DFT (r2SCAN) gives Ni2TaTeSe [#62] a plasma energy ħω_p (r2SCAN) of 2.89 eV, a r2SCAN square-wire resistivity ρ (w = 8 nm, T = 300 K) of 54.8 μΩ cm, a phonon contribution to the resistivity at 77 K (Ziman formula, r2SCAN meta-GGA) of 13.83 μΩ cm, an electron transport lifetime τtr at room temperature (Drude model, r2SCAN) of 8.0 fs, a phonon-limited temperature coefficient of resistivity α (r2SCAN, 300 K) of 0.351 % per K and a maximum-to-minimum directional resistivity ratio of 47.32.
r2SCAN+rVV10 predicts that In2Cs2TeS3 [#15] has a ΔHf of -1.10 eV atom⁻¹.
DFT (PBEsol) predicts that a titanium tin carbide MAX phase(10-12) slab has a WF of 3.45 eV.
Boltzmann equation in r2SCAN, with K's mass set to 133 predicts that KSi2As3 [#15] (temperature: 300, mass of: K, mass: 133.0) has a relative coherence contribution to the lattice thermal conductivity at room temperature (BTE, r2SCAN, one element's mass changed) of 22.12 %, a r2SCAN BTE 4ph share of heat-carrying phonon scattering at room temperature with mass substitution on one element of 16.2 %, a phonon mean free path at 50% cumulative lattice thermal conductivity at room temperature (BTE, r2SCAN, one element's mass changed) of 6.2 nm, a r2SCAN phonon thermal conductivity in the a direction at room temperature from Boltzmann transport theory with one element's mass artificially altered of 1.60 W/(m K), a phonon thermal conductivity along the b axis at room temperature from r²SCAN Boltzmann transport calculations with the mass of one atomic species modified of 1.60 W/(m K) and a κL along c at room temperature (r2SCAN BTE, mass of one atomic species changed) of 0.38 W/(m K).
Meep, on r2SCAN with the gap of HSE06 predicts that Sc2Ti4O11 (scandium titanium oxide) [#9] has a zone efficiency of a planar lens at 365 nm of 86 %.
r2SCAN with the gap of HSE06, with independent particles gives SnAlIn3LiSb3 [#8] a k_film(365 nm) of 2.62 and a film RI at 365 nm of 3.83.
DFT (r2SCAN) predicts that Si11As7 [#10] has a K0 of 23 GPa.
DFT (r2SCAN) predicts that Zn3CoS4 (zinc cobalt sulfide) [#215] has an average volume per atom of 19.3 Å^3/atom.
hybrid DFT (HSE06) gives La3Au3Bi3As (lanthanum gold bismuth arsenide) [#161] a computed minimum direct band gap of 0.89 eV, a mass per unit volume of 10.62 g/cm^3 and a decomposition energy (negative if stable) of 37 meV atom⁻¹.
DFT (r2SCAN) predicts that Be2GeSiP4 [#82] (temperature: 300) has a max. principal κL (300 K, BTE, r2SCAN) of 78.00 W/(m K), a κL (avg., isotopically pure, 300 K, r2SCAN-BTE) of 86.11 W/(m K), a r2SCAN BTE 4ph share of heat-carrying phonon scattering at room temperature of 4.6 %, a r2SCAN BTE mean free path Λ50 at 50% thermal conductivity accumulation at room temperature of 621.9 nm, a phononic thermal conductivity κph parallel to the crystallographic a axis at room temperature from the BTE at the r2SCAN level of 78.00 W/(m K) and a BTE-calculated b-direction phonon thermal conductivity κph at room temperature in r2SCAN of 78.00 W/(m K).
DFT (r2SCAN) gives Zn2Pt3O8 (zinc platinum oxide) [#12] a mass per unit volume of 9.32 g/cm^3 and a cohesive energy of 4.20 eV atom⁻¹.
DFT (r2SCAN) gives dolomite-type MgSnB2O6 a mass per unit volume of 4.51 g/cm^3, a decomposition energy (negative if stable) of -22 meV atom⁻¹ and a cohesive energy of 5.95 eV atom⁻¹.
DFT (r2SCAN) gives Hf4Co4SnSb3 (hafnium cobalt tin antimonide) [#215] a magnetic moment of 0.00 μB per atom.
r2SCAN+rVV10 gives W3Si4O8S6 [#12] a magnetic moment of 0.00 μB per atom.
DFT (r2SCAN) predicts that InBO2 [P1] has a mass per unit volume of 4.14 g/cm^3 and a cohesive energy of 5.46 eV atom⁻¹.
the static χ⁽²⁾, static, by perturbation theory gives Mg3GeSb4B4F34 [#148] a maximum co-polarised NLO coefficient d in the static limit of 0.00 pm/V and a powder-averaged static SHG coefficient of 0.00 pm/V.